DFT results

| compound | symmetry | theory | result |
|---|---|---|---|
| MgTe₂O₅ | Pnma | HSEsol | calculated energy band gap 4.1 eV |
| Cr₂S | Fm-3m | r2SCAN meta-GGA | calculated density 4.75 g cm⁻³; cohesive energy (E_coh) 3.54 eV per atom; total density of states (TDOS) at E_F 0.106 per eV per atom |